Simulation summary

According to mBEEF, a (100) slab of InGaWO<sub>6</sub> (space group P-42<sub>1</sub>m, No. 113) (4.7 Å film) has an electron affinity (EA) of 5.35 eV.
At the r2SCAN level, a slab model of the (001) surface of YAgS<sub>2</sub> (about 12 Å thick (on the ordered crystal's own axes), with Te for the outermost S) shows an electron affinity (EA) of 3.86 eV.
At the r2SCAN+D3(BJ)-ATM level, a (100) slab of Rb<sub>2</sub>PdSSe (space group Cmc2<sub>1</sub>, No. 36) (3.7 Å film) shows an electron affinity (EA) of 2.16 eV.
At the HSE06 level, the (110) surface of TiVO4 (space group Pmma) (5.3 Å film) (remark: doubtful) shows an electron affinity (EA) of 4.57 eV.
According to HISS, a slab model of the (001) surface of CaSn<sub>2</sub>Te<sub>3</sub> (about 13 Å thick ({110} on the underlying cubic axes)) has an electron affinity (EA) of 4.57 eV.
At the r2SCAN level, a (001) slab of RbTlAu<sub>2</sub>I<sub>4</sub> (space group I222, No. 23) (13.0 Å film) shows an electron affinity (EA) of 3.20 eV.
At the r2SCAN+D3(BJ)-ATM level, a (10-11) slab of Hf<sub>2</sub>CN<sub>4</sub> (space group P-3m1, No. 164) (5.7 Å film) shows an electron affinity (EA) of 2.63 eV.
According to r2SCAN, a (100) slab of ZnO (space group Pnma, No. 62) (8.5 Å film) has an electron affinity (EA) of 4.42 eV. In experiments on ZnO (P63mc), the electron affinity is 4.3 eV.
According to LDA, a (110) slab of SnS (space group I4/m, No. 87) (11.8 Å film) has an electron affinity (EA) of 4.22 eV. In experiments on SnS (Pnma), the electron affinity is 3.65 eV (single crystal, 300 K, XPS and IPES).
At the rev-vdW-DF2 level, a freestanding sheet of HfMo<sub>2</sub>O<sub>8</sub> (space group P-3m1, No. 164) (2 layers) shows an electron affinity (EA) of 5.70 eV.
According to MS1, the (100) surface of RbHS (space group Cmcm) (4.9 Å film) has an electron affinity (EA) of 1.06 eV.
According to r2SCAN, a (010) slab of B<sub>5</sub>PAs<sub>2</sub>Sb<sub>2</sub> (space group Imm2, No. 44) (6.9 Å film) has an electron affinity (EA) of 4.66 eV.